Relaxed structures from a DFT study of Si on B's site at the As core of the 30° Shockley partial in BAs (F-43m)

They can include metastable forms and reference structures, such as a clean host or a free molecule. Learned potentials proposed many of the starting structures, and made any amorphous part.

The defect in the dipole's cell (As288B287Si, charge +1), relaxed in r2SCAN:
576
Lattice="18.0959 -16.6167 0.8433 17.1672 16.6167 -0.6945 0 0 13.5337" pbc="T T T"
As 10.565 7.962 -0.265
As 22.323 7.945 -0.15
B 12.535 8.642 -0.168
B 24.264 8.65 -0.217
B 14.582 3.105 -0.058
As 14.53 5.179 -0.115
As 20.402 5.182 -0.095
B 16.485 5.865 -0.093
B 22.342 5.88 -0.14
As 16.465 7.939 -0.106
B 18.42 8.623 -0.102
As 12.548 10.724 -0.147
As 18.423 10.694 -0.078
B 14.522 11.399 -0.086
B 20.373 11.376 -0.098
As 18.514 2.416 -0.021
B 20.449 3.111 -0.047
As 20.391 13.444 -0.038
As 14.568 13.475 -0.013
B 16.538 14.167 0.01
As 10.867 -0.381 0.123
As 16.673 -0.35 0.087
B 12.78 0.332 0.073
B 18.602 0.342 0.067
B 10.942 -2.455 0.231
B 22.66 -2.408 0.226
As 9.037 -3.204 0.348
As 24.714 -5.854 0.383
B 9.048 -5.252 0.378
As 26.689 -3.019 0.423
As 7.095 -5.918 0.492
B 26.685 -5.132 0.474
B 5.161 -2.499 0.632
B 28.706 -2.376 0.775
B 3.271 0.357 0.86
As 5.112 -0.421 0.971
As 34.756 -0.355 0.985
B 32.844 0.352 1.028
As 3.545 2.435 1.027
B 5.558 3.132 1.139
As 28.851 -0.297 1.16
As 5.599 5.206 1.186
B 29.117 3.183 1.3
As 29.143 5.233 1.326
B 7.593 5.859 1.329
B 25.257 5.918 1.441
As 25.243 7.968 1.446
B 9.572 8.663 1.394
As 9.651 2.373 1.504
As 27.183 2.521 1.488
As 11.57 5.175 1.498
As 23.325 5.198 1.538
As 13.519 7.947 1.54
As 21.439 2.423 1.644
B 11.61 3.095 1.567
B 23.365 3.129 1.582
As 17.472 5.177 1.608
B 13.533 5.868 1.559
B 19.419 5.865 1.597
As 19.398 7.935 1.585
B 15.483 8.63 1.582
B 21.345 8.623 1.555
As 15.493 10.707 1.608
As 21.343 10.687 1.575
B 17.454 11.392 1.625
As 7.958 -0.483 1.684
B 21.538 0.35 1.729
As 15.578 2.414 1.659
B 17.523 3.104 1.658
As 17.491 13.468 1.693
B 19.445 14.162 1.684
As 13.745 -0.355 1.79
As 19.606 -0.347 1.76
As 25.4 -0.296 1.752
B 9.827 0.311 1.771
B 15.679 0.34 1.764
As 15.791 -14.173 1.865
B 17.747 -13.475 1.856
As 17.802 -11.401 1.917
B 19.764 -10.714 1.936
B 15.872 -7.945 1.948
As 15.855 -5.875 1.932
B 17.803 -5.185 1.924
As 11.906 -3.131 1.931
As 17.757 -3.112 1.871
B 13.837 -2.429 1.875
B 19.703 -2.421 1.87
B 13.919 -10.699 1.962
As 13.925 -8.634 1.976
As 19.785 -8.637 1.957
B 21.749 -7.95 2.001
As 21.743 -5.871 1.978
B 11.947 -5.2 1.978
B 23.705 -5.174 2.04
As 23.671 -3.094 1.967
B 8.042 -2.5 2.04
B 25.622 -2.359 2.024
As 25.701 -8.658 2.146
B 10.025 -7.965 2.066
As 10.01 -5.908 2.063
As 27.68 -5.853 2.21
B 6.121 -5.252 2.215
B 27.167 0.569 2.176
As 6.13 -3.202 2.261
B 29.664 -5.193 2.377
As 29.705 -3.112 2.454
B 31.705 -2.441 2.528
As 2.337 -0.356 2.54
B 6.294 0.319 2.568
B 0.43 0.352 2.574
As 31.895 -0.356 2.704
B 30.019 0.347 2.784
As 6.54 2.389 2.823
As 30.082 2.45 2.934
B 28.172 5.926 3.034
B 8.575 3.028 3.106
B 26.213 3.287 3.139
As 8.58 5.138 3.067
As 26.211 5.292 3.13
As 10.555 7.952 3.12
B 10.556 5.854 3.155
B 22.347 5.876 3.242
As 22.324 7.94 3.233
B 12.528 8.637 3.218
B 24.271 8.631 3.169
As 12.542 10.723 3.24
As 12.619 2.402 3.302
As 24.33 2.459 3.277
B 14.574 3.101 3.327
B 20.455 3.108 3.334
As 14.526 5.177 3.269
As 20.406 5.179 3.287
B 16.483 5.864 3.29
As 16.465 7.939 3.277
B 18.42 8.626 3.281
As 18.427 10.7 3.305
B 14.517 11.398 3.302
B 20.379 11.388 3.285
As 20.411 13.462 3.346
B 18.618 0.342 3.443
B 24.366 0.368 3.39
As 18.518 2.415 3.36
As 14.56 13.476 3.378
B 16.53 14.167 3.402
As 18.698 -14.175 3.541
B 16.765 -2.423 3.548
As 10.78 -0.379 3.515
As 16.681 -0.349 3.461
As 22.483 -0.337 3.458
B 12.726 0.329 3.462
B 14.848 -13.466 3.58
B 20.678 -13.477 3.568
As 14.885 -11.396 3.634
As 20.737 -11.402 3.632
B 16.835 -10.708 3.616
As 16.849 -8.635 3.636
B 18.803 -7.948 3.643
As 18.79 -5.874 3.625
B 14.872 -5.188 3.62
B 20.745 -5.186 3.649
As 14.826 -3.117 3.57
As 20.7 -3.113 3.588
B 10.913 -2.447 3.62
B 22.647 -2.408 3.612
B 22.712 -10.714 3.703
As 11.005 -8.642 3.736
As 22.736 -8.634 3.713
B 12.949 -7.947 3.676
As 12.93 -5.883 3.66
B 24.712 -7.951 3.805
As 24.717 -5.855 3.766
B 9.028 -5.218 3.771
As 8.991 -3.146 3.751
As 26.703 -3.033 3.801
As 7.093 -5.929 3.879
B 26.691 -5.138 3.855
B 5.194 -2.471 4.002
B 27.226 0.565 4.003
B 28.733 -2.393 4.138
As 5.299 -0.383 4.193
B 3.377 0.343 4.221
As 34.727 -0.354 4.399
As 28.982 -0.32 4.423
B 32.809 0.352 4.444
As 3.552 2.43 4.408
B 5.552 3.115 4.494
B 29.136 3.19 4.646
As 5.599 5.193 4.56
As 27.214 2.513 4.72
As 29.15 5.236 4.694
B 7.585 5.854 4.713
As 25.243 7.963 4.848
B 9.567 8.661 4.779
As 9.62 2.349 4.889
B 11.593 3.079 4.949
As 11.56 5.163 4.881
As 23.323 5.197 4.931
B 13.527 5.861 4.941
B 25.256 5.915 4.853
As 13.516 7.941 4.922
B 21.343 8.621 4.937
As 25.526 -0.281 5.013
As 15.58 2.413 5.037
As 21.435 2.422 5.036
B 17.524 3.104 5.038
B 23.36 3.13 4.973
As 17.473 5.176 4.989
B 19.42 5.864 4.978
As 19.397 7.934 4.967
B 15.481 8.626 4.964
As 15.494 10.703 4.99
As 21.34 10.685 4.959
B 17.456 11.391 5.007
B 15.685 0.339 5.132
B 21.521 0.348 5.134
As 17.498 13.466 5.073
B 19.453 14.163 5.062
B 17.743 -13.473 5.247
As 13.753 -0.358 5.153
As 19.598 -0.348 5.158
B 9.779 0.294 5.216
As 15.783 -14.173 5.257
As 17.799 -11.4 5.303
B 13.923 -10.697 5.339
B 19.762 -10.711 5.323
As 19.784 -8.634 5.342
B 15.873 -7.945 5.33
As 15.856 -5.876 5.313
B 17.803 -5.187 5.306
As 11.907 -3.136 5.304
As 17.757 -3.114 5.253
As 23.684 -3.082 5.345
B 13.838 -2.432 5.252
B 19.701 -2.422 5.255
As 13.927 -8.634 5.356
B 10.028 -7.976 5.443
B 21.749 -7.945 5.388
As 10.015 -5.923 5.432
As 21.746 -5.865 5.363
B 11.949 -5.206 5.356
B 23.711 -5.167 5.422
B 25.648 -2.346 5.387
As 25.698 -8.662 5.53
B 8.042 -2.54 5.518
As 27.675 -5.854 5.597
B 6.116 -5.254 5.598
As 6.12 -3.203 5.65
B 29.656 -5.189 5.767
As 29.69 -3.103 5.849
B 31.683 -2.434 5.919
As 2.386 -0.358 5.889
B 6.234 0.328 5.893
B 0.473 0.351 5.935
As 8.047 -0.55 5.953
As 31.794 -0.342 6.119
B 29.846 0.382 6.207
As 6.528 2.39 6.191
As 30.031 2.465 6.324
B 28.182 5.902 6.411
B 8.569 3.027 6.488
B 26.273 3.115 6.512
As 8.576 5.135 6.45
As 26.246 5.198 6.507
B 10.554 5.85 6.538
As 10.555 7.948 6.502
B 24.263 8.636 6.55
B 22.341 5.876 6.626
As 22.321 7.938 6.616
B 12.528 8.633 6.599
As 12.544 10.718 6.62
B 24.515 0.379 6.739
As 12.63 2.399 6.68
As 18.515 2.415 6.742
As 24.352 2.44 6.653
B 14.581 3.103 6.706
B 20.45 3.11 6.718
As 14.529 5.177 6.651
As 20.402 5.179 6.671
B 16.485 5.864 6.673
As 16.465 7.939 6.66
B 18.42 8.624 6.664
As 18.425 10.698 6.689
B 14.519 11.397 6.681
B 20.376 11.383 6.669
As 20.402 13.457 6.73
As 16.681 -0.351 6.838
As 22.562 -0.337 6.819
B 12.794 0.327 6.838
B 18.606 0.341 6.825
As 14.566 13.473 6.753
B 16.536 14.167 6.776
As 18.708 -14.175 6.921
B 20.681 -13.479 6.947
As 14.83 -3.122 6.948
B 16.766 -2.425 6.928
As 10.883 -0.384 6.896
B 14.824 -13.471 6.968
As 14.875 -11.398 7.019
As 20.738 -11.404 7.014
B 16.829 -10.71 7.002
As 16.846 -8.636 7.02
B 18.802 -7.948 7.028
As 12.933 -5.892 7.039
As 18.791 -5.872 7.009
B 14.874 -5.193 7.001
B 20.747 -5.183 7.033
As 20.706 -3.107 6.97
B 10.936 -2.469 7.006
B 22.66 -2.408 6.992
B 22.714 -10.724 7.081
As 11.007 -8.662 7.114
As 22.737 -8.64 7.095
B 12.949 -7.957 7.057
As 9.041 -3.267 7.135
B 24.71 -7.953 7.188
As 24.713 -5.854 7.151
B 9.056 -5.296 7.156
B 26.684 -5.132 7.241
As 26.688 -3.019 7.191
As 7.094 -5.937 7.257
B 5.179 -2.472 7.377
B 28.705 -2.376 7.542
As 5.228 -0.37 7.529
B 3.335 0.347 7.611
As 34.754 -0.355 7.75
B 32.842 0.353 7.795
As 3.546 2.431 7.793
As 28.849 -0.297 7.928
B 5.553 3.107 7.876
As 5.599 5.186 7.942
B 29.116 3.183 8.066
As 29.143 5.233 8.091
B 7.585 5.851 8.096
B 25.257 5.91 8.208
As 25.245 7.957 8.211
B 9.568 8.66 8.16
As 9.65 2.356 8.266
As 27.183 2.521 8.256
B 11.613 3.086 8.329
B 23.364 3.127 8.348
As 11.568 5.167 8.262
As 23.325 5.194 8.305
B 13.532 5.865 8.324
As 13.517 7.944 8.306
B 15.482 8.629 8.348
B 21.344 8.618 8.32
As 21.341 10.68 8.34
As 15.587 2.414 8.42
As 21.438 2.422 8.411
B 17.528 3.105 8.422
As 17.474 5.177 8.373
B 19.42 5.864 8.363
As 19.397 7.933 8.351
As 15.492 10.706 8.374
B 17.453 11.391 8.39
B 19.445 14.16 8.445
As 13.798 -0.36 8.533
As 19.605 -0.348 8.525
As 25.399 -0.296 8.519
B 15.712 0.34 8.515
B 21.537 0.349 8.494
As 17.491 13.467 8.456
As 15.79 -14.172 8.633
B 17.748 -13.474 8.624
As 17.758 -3.113 8.635
B 13.857 -2.436 8.634
B 19.703 -2.421 8.636
B 9.911 0.307 8.581
As 17.801 -11.401 8.685
B 13.919 -10.699 8.728
B 19.764 -10.714 8.705
As 13.925 -8.635 8.742
As 19.784 -8.637 8.726
B 15.871 -7.946 8.714
As 15.856 -5.876 8.697
As 21.742 -5.871 8.747
B 11.96 -5.22 8.739
B 17.803 -5.186 8.69
As 11.931 -3.15 8.687
As 23.67 -3.094 8.734
B 10.039 -8.004 8.824
B 21.748 -7.951 8.77
As 10.036 -5.967 8.816
B 23.704 -5.174 8.808
B 8.076 -2.618 8.846
B 25.621 -2.359 8.791
As 8.094 -0.586 8.809
As 25.698 -8.664 8.912
B 27.166 0.569 8.945
As 27.678 -5.856 8.977
B 6.119 -5.265 8.973
As 6.126 -3.218 9.013
B 29.663 -5.195 9.143
As 29.704 -3.114 9.221
B 6.273 0.303 9.201
B 31.704 -2.442 9.294
As 2.362 -0.36 9.28
B 0.447 0.349 9.325
As 31.894 -0.356 9.47
B 30.018 0.349 9.552
As 6.554 2.369 9.563
As 30.081 2.452 9.702
As 8.584 5.132 9.831
B 28.174 5.92 9.804
B 8.59 3.02 9.869
B 26.212 3.286 9.908
As 26.211 5.29 9.899
B 10.56 5.852 9.92
As 10.556 7.951 9.885
B 24.27 8.622 9.934
As 24.328 2.458 10.045
As 14.534 5.18 10.034
B 22.347 5.873 10.009
As 16.466 7.939 10.043
As 22.324 7.935 9.999
B 12.529 8.637 9.983
B 18.42 8.624 10.047
As 12.542 10.723 10.006
B 20.375 11.379 10.049
As 12.646 2.405 10.062
As 18.52 2.415 10.127
B 14.59 3.108 10.09
B 20.455 3.107 10.101
As 20.406 5.178 10.054
B 16.487 5.867 10.056
As 18.424 10.695 10.071
B 14.517 11.398 10.068
As 20.403 13.447 10.104
As 14.561 13.476 10.144
As 16.69 -0.35 10.229
As 22.48 -0.337 10.226
B 12.844 0.334 10.202
B 18.622 0.342 10.211
B 24.364 0.368 10.158
B 16.531 14.166 10.165
As 18.702 -14.178 10.308
B 14.847 -13.465 10.348
B 20.683 -13.482 10.336
As 14.835 -3.12 10.336
B 16.771 -2.424 10.315
As 10.961 -0.378 10.253
As 14.884 -11.395 10.402
As 20.738 -11.407 10.399
B 16.834 -10.707 10.384
As 16.847 -8.634 10.404
B 12.951 -7.952 10.444
B 18.802 -7.947 10.411
As 12.937 -5.889 10.429
As 18.789 -5.874 10.393
B 14.876 -5.19 10.388
B 20.744 -5.186 10.417
As 20.698 -3.112 10.356
B 10.957 -2.472 10.375
B 22.645 -2.408 10.379
B 22.715 -10.728 10.463
As 11.01 -8.653 10.508
As 22.738 -8.642 10.479
As 24.716 -5.856 10.533
B 9.068 -5.322 10.519
As 9.066 -3.3 10.488
B 24.711 -7.953 10.57
As 7.099 -5.94 10.64
B 26.69 -5.138 10.621
As 26.703 -3.033 10.567
B 5.18 -2.499 10.733
B 27.225 0.565 10.771
B 28.733 -2.393 10.904
As 5.259 -0.422 10.866
B 3.365 0.334 10.978
As 34.737 -0.356 11.156
As 28.982 -0.32 11.19
B 32.816 0.351 11.206
As 3.562 2.419 11.178
B 5.572 3.09 11.255
As 5.607 5.183 11.322
B 29.135 3.191 11.416
As 27.214 2.514 11.488
As 29.149 5.237 11.467
B 7.595 5.856 11.477
B 9.57 8.663 11.545
As 8.253 -0.635 11.594
As 9.668 2.356 11.647
As 11.575 5.174 11.644
B 25.255 5.916 11.622
As 25.244 7.964 11.619
B 11.622 3.094 11.711
B 23.359 3.13 11.741
As 23.323 5.198 11.699
B 13.537 5.867 11.706
B 19.422 5.866 11.745
As 13.521 7.946 11.689
As 19.399 7.936 11.734
B 15.485 8.628 11.73
B 21.347 8.624 11.703
As 21.345 10.69 11.723
As 25.525 -0.281 11.78
As 15.585 2.415 11.807
As 21.434 2.423 11.804
B 17.528 3.106 11.806
As 17.475 5.178 11.757
As 15.495 10.704 11.757
B 17.456 11.389 11.773
As 17.497 13.464 11.838
B 19.454 14.155 11.826
As 13.78 -0.357 11.933
As 19.595 -0.348 11.93
B 9.985 0.3 11.912
B 15.702 0.341 11.909
B 21.518 0.349 11.904
As 15.784 -14.173 12.023
B 17.744 -13.475 12.012
As 17.756 -3.113 12.023
B 13.852 -2.432 12.021
B 19.699 -2.421 12.025
As 17.8 -11.401 12.07
B 13.922 -10.696 12.109
B 19.763 -10.712 12.088
As 13.926 -8.633 12.127
As 19.785 -8.635 12.108
B 15.872 -7.944 12.099
As 15.855 -5.874 12.084
As 21.746 -5.867 12.129
B 11.956 -5.211 12.126
B 17.802 -5.185 12.075
As 11.926 -3.141 12.076
As 23.683 -3.082 12.112
B 10.033 -7.987 12.221
B 21.75 -7.948 12.152
As 10.027 -5.942 12.213
B 23.711 -5.167 12.188
B 8.108 -2.589 12.174
B 25.647 -2.346 12.154
As 25.7 -8.661 12.294
As 27.676 -5.852 12.363
B 6.124 -5.24 12.361
As 6.137 -3.177 12.395
B 29.658 -5.188 12.533
As 29.692 -3.102 12.616
B 31.686 -2.434 12.686
As 2.383 -0.367 12.652
B 0.474 0.348 12.698
As 31.799 -0.342 12.884
Si 6.583 0.204 12.863
B 29.85 0.381 12.973
As 6.614 2.524 13.007
As 30.032 2.464 13.092
As 8.61 5.17 13.214
B 28.18 5.907 13.187
B 8.64 3.079 13.26
B 26.273 3.117 13.28
As 26.245 5.201 13.276
B 10.576 5.873 13.303
As 24.352 2.441 13.421
B 24.515 0.38 13.507
As 12.632 2.405 13.451
As 22.562 -0.337 13.586
As 18.71 -14.178 13.686
B 14.824 -13.472 13.735
B 20.684 -13.481 13.712
As 14.826 -3.118 13.725
As 20.706 -3.107 13.737
B 16.763 -2.424 13.702
As 14.876 -11.398 13.787
As 20.741 -11.406 13.779
B 16.83 -10.71 13.768
B 22.718 -10.729 13.846
As 16.846 -8.636 13.788
B 12.947 -7.953 13.83
B 18.802 -7.948 13.794
As 12.93 -5.886 13.816
As 18.791 -5.872 13.776
B 14.871 -5.19 13.774
B 20.748 -5.183 13.799
As 11.004 -8.654 13.895
As 22.739 -8.642 13.86
B 24.712 -7.953 13.953
